Computed values

two H trapped at one O vacancy in amorphous Ga–Zn–O with an Ga:Zn cation ratio of 1:5 by HISS (remark: a learned potential made the glass; not checked against measurements) => standard deviation over sites of the reaction energy per H of filling the vacancy from H2 gas (charge 0 when empty and 0 when filled, Fermi level at the conduction band minimum) 0.26 eV, standard deviation over sites of the reaction energy per H of filling the vacancy from H2 gas (charge +2 when empty and 0 when filled, Fermi level at the conduction band minimum) 0.37 eV